{"compound": "gas-phase DEA channel WF2(OH) + e⁻ → WF2⁻ + OH", "method": "CCSD(T)//ωB97X-D3(BJ)", "remark": "not checked against measurements; a ground state's spin is unsure", "thermochemical reaction threshold ΔE(0 K) [eV]": 3.22}
{"compound": "a-In-Zn-O (cation ratio In:Zn = 1:3)", "system": "O atom (bonded to 4 Zn; 3.53 Å from the defect) at an O vacancy holding two H (charge +2; as one H on metal and a hydroxyl; the missing O was bonded to 1 In and 3 Zn; nearest metals Zn at 1.9 Å, Zn at 1.9 Å, In at 2.4 Å, Zn at 2.5 Å and Zn at 3.0 Å)", "method": "LAK on r2SCAN geometries", "remark": "such values missed their lab check; a learned potential made the glass", "¹⁷O quadrupolar coupling constant C_Q [MHz]": -1.40}
{"compound": "MoSi2", "space_group": "I4/mmm", "system": "Zn on Si's site", "method": "RPBE + defect scattering theory", "remark": "not checked against measurements; only the initial slope, as a whole at.% may add far less; may not be converged with the cell's size", "orientationally averaged specific residual resistivity (dilute limit) [μΩ cm per at.%]": 42.4}
{"compound": "reaction Hacac* → acac* + H* on Co/Si-terminated CoSi(100)", "system": "Hacac: acetylacetone (enol), acac: acetylacetonate", "method": "RPBE//rev-vdW-DF2", "reaction barrier measured from the adsorbed reactant [eV]": 0.63, "transition-state energy relative to the gas-phase reactant [eV]": 0.53}
{"compound": "lone Ta atom on a one-layer-thick, defect-free h-BN membrane without a substrate", "system": "at the transition state for crossing the sheet", "method": "r2SCAN+rVV10", "atom–sheet distance, measured from the sheet's mid-plane [Å]": 0.93, "Bader charge of Ta [e]": 1.51, "m_Hirshfeld(Ta) [μB]": 0.91, "net spin moment [μB]": 1, "r_min(Ta–N) [Å]": 1.96, "r_min(Ta–B) [Å]": 2.03}
{"compound": "zinc-blende GaAs", "system": "Bi replacing Ga", "method": "r2SCAN with HSE06 band edges", "remark": "unreliable, as a larger cell changes the relaxation energy greatly", "average phonon energy ⟨ħω⟩ for hole trapping at a defect of charge 0 [meV]": 18}
{"compound": "Ge solute atom in the [001]-tilt Σ5 (210) symmetric grain boundary of bcc Mo", "system": "substitutional at the most compressed Mo site, one solute per 0.89 nm²", "method": "DFT (r2SCAN)", "remark": "this method missed its lab check", "solute segregation energy, referenced to a substitutional site in bulk Mo (negative values favour segregation) [eV]": -0.48}
{"compound": "reaction RhCl(NH2)(g) + e⁻ → Rh(NH2)(g) + Cl⁻(g)", "method": "CCSD(T)//ωB97X-D3(BJ)", "remark": "not checked against measurements; a ground state's spin is unsure", "thermochemical reaction threshold ΔE(0 K) [eV]": -0.04}
{"compound": "PF/Rh(111) adsorption system", "method": "optB88-vdW//rev-vdW-DF2", "remark": "the same calculation in rev-vdW-DF2 missed its lab check", "ΔE_f (vs. HF(g), PH3(g), H2(g)) [eV]": -2.59}
{"compound": "gas-phase reaction BiPh3 + H2O → BiPh2(OH) + C6H6", "method": "r2SCAN-D4//PBE0-D3(BJ)", "remark": "not checked against measurements", "ΔH_rxn at 298 K [kJ mol⁻¹]": -31.8}
{"compound": "phosphosilicate glass (P/Si molar ratio 0.125, simulated as Si32P4O74)", "system": "reaction P-O + NH3 → P-NH2 + H-O of one molecule with one P-O bond, single representative site, bond length 1.56 Å, bond angle 143° at the leaving O, nearest neighbors 4 O for the attacked P and 1 P and 1 Si for the leaving O", "method": "r2SCAN+rVV10", "remark": "this method missed its lab check on reaction energies; the glass is a bond-switching model", "overall reaction energy from the free gas molecule and guest-free glass to the product (negative if downhill) [eV]": -0.05}
{"compound": "AlCl3 on the fluorinated (111) surface of bixbyite In2O3 carrying 10.1 F atoms per nm²", "system": "associative (non-dissociative) adsorption at 0.56 nm⁻²", "method": "r2SCAN+rVV10", "remark": "not checked against measurements; one of several forms of this termination; a bond of the surface opens", "binding energy relative to ½ Al2Cl6 (negative = more stable than ½ Al2Cl6) [eV]": -2.16}
{"compound": "Cl occupying the oxygen site in amorphous 2:1:1 In-Ga-Zn oxide", "system": "original O-site coordination: Ga, Zn and In at 1.84, 1.86 and 2.14 Å, respectively", "method": "hybrid DFT (HSE06)", "remark": "a learned potential made the glass; not checked against measurements; one site in one model; includes a lasting rearrangement of the glass", "E_CBM - E(+1/-1) [eV]": -0.78}
{"compound": "the second transition state in the aqueous cleavage of the Si-O bond of SiF3-OSi(OH)3 (a cluster model of SiO2) by OH⁻", "system": "3 further explicit waters, etchant at 1 mol/L, associative path; at this point: Si-O forms", "method": "B3LYP-D4/C-PCM", "Si-O bond distance (bond to the leaving group) [Å]": 1.695, "imaginary frequency (absolute value) [cm-1]": 34, "bond-forming Si–O distance [Å]": 2.730, "∠(incoming group···central atom–leaving group) [degrees]": 84}
{"compound": "(2×1)-reconstructed Ge(100) with each dimer atom capped by a single H compared with amorphous SiO2 bearing 4.1 OH/nm²", "system": "initial uptake of PCl3 with no inhibitor, precursor pressure of 10 Pa", "method": "transition-state theory on rev-vdW-DF2//r2SCAN+rVV10 (no better than guessing on published processes)", "remark": "this method missed its lab check on sticking probabilities; first steps on ideal surfaces, not a film's selectivity; one patch of a glass that a learned potential made; the limits are for a further step that takes 1 s or no time; the slab has a lower form; this approach missed its lab check on selectivity; uptake on H-terminated Ge may be too low", "lower limit on log10 of the uptake rate on H-terminated Ge normalized to that on SiO2 at 400 °C": -7.4, "lower limit on log10 of the uptake rate on H-terminated Ge normalized to that on SiO2 at 500 °C": -8.1, "lower limit on log10 of the uptake rate on H-terminated Ge normalized to that on SiO2 at 600 °C": -8.6, "log₁₀ of the H-terminated Ge to SiO2 uptake-rate ratio at 400 °C (upper limit)": 0.6, "log₁₀ of the H-terminated Ge to SiO2 uptake-rate ratio at 500 °C (upper limit)": 0.6, "log₁₀ of the H-terminated Ge to SiO2 uptake-rate ratio at 600 °C (upper limit)": 0.6}
{"compound": "a-InGaZnO4 (low density, 5.53 g/cc)", "system": "In atom (bonded to 6 O; 2.78 Å from the defect) at interstitial H (charge -1; as a hydroxyl; nearest metals In at 2.5 Å, Ga at 2.6 Å, In at 2.8 Å, In at 2.8 Å and Zn at 2.9 Å)", "method": "DFT (r2SCAN)", "remark": "not checked against measurements; a learned potential made the glass; it may ionize in a larger cell; metals trap two of the electrons, and in HSE06 such forms are almost never as stable as charge +1; without the cell's charged background, about 0.2 eV higher per unit of positive charge; with the core hole its sign may differ", "initial-state chemical shift of the In 1s binding energy from its mean in the defect-free film [eV]": 0.37, "defect-induced initial-state shift in the In 1s binding energy of the same atom [eV]": 0.29}
{"compound": "alpha-quartz SiO2", "system": "Zr replacing Si next to a Li interstitial, charge +1, atom: Zr with 4 O at 1.91 to 1.99 Å, part of the defect", "method": "r2SCAN ΔSCF", "remark": "such values missed their lab check, which had only other elements", "Zr 3d XPS chemical shift vs. Zr on the Si site (q = 0) [eV]": 1.28, "Zr 3d BE shift due to initial-state effects, relative to the Zr-on-Si defect at q = 0 [eV]": 1.32, "Zr 3d XPS shift due to final-state effects (referenced to zirconium substituting for silicon in the 0 charge state) [eV]": -0.04}
{"compound": "BN", "space_group": "F-43m, No. 216", "system": "P replacing N, zero net charge", "method": "r2SCAN + T-matrix and Boltzmann transport", "remark": "this method missed its lab check", "κ_L at 300 K with 1 × 10¹⁷ defects/cm³ [W/mK]": 814, "300 K lattice thermal conductivity at a defect density of 1E18 cm-3 [W/mK]": 805, "k_L (300 K, defect conc. 1e19 cm⁻³) [W/mK]": 740, "lattice heat conductivity for 1 × 10²⁰ defects per cubic centimetre at 300 K [W/mK]": 514, "lattice part of the thermal conductivity at 300 K with 1 × 10²¹ defects per cm³ [W/mK]": 249}
{"compound": "δ′-NbN", "space_group": "P63/mmc", "method": "r2SCAN+rVV10//rev-vdW-DF2", "remark": "not checked against measurements", "heat of formation at 298 K from solid niobium and N2 gas at 1 bar, with harmonic phonons [eV atom⁻¹]": -1.389}
{"compound": "Ge dangling bond (backed by two Si and one Ge) with added H near the interface of SiO2 on relaxed Si0.5Ge0.5(001)", "system": "within Si0.5Ge0.5, 0.9 Å from interface no. 1", "method": "hybrid DFT (HSE06)", "remark": "one site in one model; a lower structure may be missing; this method missed its lab check", "detachment energy of hydrogen as a free atom, with the charge state staying at 0 [eV]": 3.26, "binding energy (BE) relative to gas-phase atomic H (E_F − E_VBM = 0 in Si0.5Ge0.5, positive means bound) [eV]": 3.26, "energy released on binding a free H atom with the Fermi level in the middle of the Si0.5Ge0.5 band gap [eV]": 3.10, "binding energy relative to an isolated H atom with the Fermi level at the conduction band minimum of Si0.5Ge0.5 (positive = bound) [eV]": 2.64}
{"compound": "a-Al2O3 with an OH site density of 7.2 sites/nm²", "system": "reaction PCl3 → PCl2* + Cl*, supercell area of 1.11 nm²", "method": "rev-vdW-DF2//r2SCAN+rVV10", "remark": "r2SCAN+rVV10 missed its lab check on barriers; a lower path may exist; includes a surface proton's move; one patch of a glass that a learned potential made; the slab has a lower form", "surface reaction barrier starting from the adsorbed state [eV]": 0.95}
{"compound": "Al3Sc", "space_group": "Pm-3m", "system": "free-standing 0.61 nm thick (100) film, 3 atomic layers, both faces Al-terminated, with 6 O atoms/nm² adsorbed in an ordered layer on the top face, 300 K, current along [010]", "method": "PBEsol on rescaled r2SCAN geometries", "remark": "not checked against measurements", "ballistic conductance per unit width for a Fermi level shift of -0.2 eV [G₀/nm]": 5.28, "ballistic conductance per unit width for a Fermi level shift of -0.1 eV [G₀/nm]": 5.52, "ballistic conductance per unit width for a Fermi level shift of +0.1 eV [G₀/nm]": 3.74, "ballistic conductance per unit width for a Fermi level shift of +0.2 eV [G₀/nm]": 3.72}
{"compound": "LuPt", "space_group": "Pnma", "system": "r2SCAN structure, axes b < c < a", "method": "r2SCAN + spin-orbit coupling", "areal ballistic conductance for transport normal to the (111) plane [×10¹⁵ S/m²]": 0.458}
{"compound": "clean stepped Si(001)-2×1 with rebonded SB steps", "system": "reaction SiH4(g) → SiH3* + H* (dissociative adsorption) at two neighbouring rebonded atoms at a step's foot (bare Si and bare Si), surface supercell of 4.73 nm²", "method": "transition-state theory on rev-vdW-DF2//r2SCAN+rVV10", "remark": "r2SCAN+rVV10 missed its lab check on barriers; the steps were kept buckled, though a level form with spins is lower in some methods", "common logarithm of the rate constant in s⁻¹ for the adsorbed reactant to cross the barrier at 800 °C": 11.0, "common logarithm of the rate constant in s⁻¹ for the adsorbed reactant to cross the barrier at 1000 °C": 11.1}
{"compound": "adlayer of iPr-amd on Co/Si-terminated CoSi2(110)", "system": "1.62 nm² cell, iPr-amd: N,N'-diisopropylacetamidinate", "method": "r2SCAN+rVV10//rev-vdW-DF2", "remark": "not checked against measurements", "average formation energy ΔE_form per adsorbed species at 0.6 adsorbates/nm², with gaseous CH4, NH3 and H2 as references [eV]": 5.77, "average formation energy ΔE_form per adsorbed species at 1.2 adsorbates/nm², with gaseous CH4, NH3 and H2 as references [eV]": 5.82, "average formation energy ΔE_form per adsorbed species at 1.9 adsorbates/nm², with gaseous CH4, NH3 and H2 as references [eV]": 6.20}
{"compound": "amorphous In-Ga-Zn oxide (In:Ga:Zn = 1:3:2)", "system": "Zn atom (bonded to 4 O at 1.94 to 2.17 Å), defect-free, quenched sample 2", "method": "HSE06 on r2SCAN geometries", "remark": "such values missed their lab check; a learned potential made the glass", "⁶⁷Zn quadrupole coupling constant (C_Q) [MHz]": 32.8}
{"compound": "slab model of the monoclinic Hf0.5Zr0.5O2 (111) surface (P21/c, free-standing, 5 cation layers)", "system": "alternating Hf/Zr planes, 4 extra O in peroxide form per face per 49 Å² cell", "method": "r2SCAN+rVV10", "remark": "not checked against measurements", "mean metal–ligand bond distance ⟨d⟩ in metal layer 1 numbered from the termination with the higher vacuum level [Å]": 2.142, "mean metal–ligand bond distance ⟨d⟩ in metal layer 2 numbered from the termination with the higher vacuum level [Å]": 2.130, "mean metal–ligand bond distance ⟨d⟩ in metal layer 3 numbered from the termination with the higher vacuum level [Å]": 2.131, "mean metal–ligand bond distance ⟨d⟩ in metal layer 4 numbered from the termination with the higher vacuum level [Å]": 2.128, "mean metal–ligand bond distance ⟨d⟩ in metal layer 5 numbered from the termination with the higher vacuum level [Å]": 2.153}
{"compound": "non-crystalline HfF4", "system": "reaction Hf* + 4 F* + 3 Sn(acac)2(g) → Hf vacancy + HfF(acac)3(g) + 3 SnF(acac)(g) at a top Hf atom (originally bonded to 6 F), cell area 1.39 nm²", "method": "rev-vdW-DF2//r2SCAN+rVV10", "remark": "r2SCAN+rVV10 missed its lab check on which materials etch; one site of one small amorphous model", "total reaction energy per atom removed [eV]": 1.45}
{"compound": "amorphous In-Ga oxide (In:Ga = 1:5)", "system": "O atom (bonded to 1 In and 2 Ga; 2.83 Å from the defect) at interstitial H (charge -1; as H on metal; nearest metals Ga at 1.5 Å, Ga at 2.8 Å, Ga at 3.1 Å, Ga at 3.3 Å and In at 3.4 Å)", "method": "HSE06 on r2SCAN geometries", "remark": "such values missed their lab check; a learned potential made the glass; usually not the lowest form at this charge", "¹⁷O quadrupolar coupling constant C_Q [MHz]": 4.93}
{"compound": "C2H4 adsorbed on Si-terminated MnP-type RhSi(011) (axes b < a < c)", "method": "rev-vdW-DF2", "remark": "this method missed its lab check", "ΔE_ads (negative for stable adsorption) [eV]": -1.03, "ΔE_form (ref. CH4(g) and H2(g)) [eV]": 1.32}
{"compound": "surface reaction Al(acac)(ads) → Al(ads) + acac(ads) on Ru(10-11)", "system": "acac: acetylacetonate", "method": "rev-vdW-DF2", "remark": "the barrier may be too low, as DFT didn't follow the whole path", "d_TS(Al-O), breaking bond [Å]": 3.23, "imaginary frequency of the transition state (magnitude, rigid slab) [cm-1]": 45, "net Bader charge of the adsorbate at the transition state [e]": -0.15, "ΔZPE‡ (forward) [eV]": -0.06}
{"compound": "an isolated pair of neutral Co and In atoms", "system": "lowest electronic state found, spin-unrestricted", "method": "scalar-relativistic MP2", "remark": "less sure, as one determinant describes the pair poorly; unlike r2SCAN's", "net number of unpaired electrons at 1.2 Å": 2, "net number of unpaired electrons at 1.8 Å": 0.00}